First-principles data

Within HSE06@PBE, Pb3Cl5Br (Cmc21) (at 4.5 GPa) is found to have a theoretical band gap of 3.6 eV.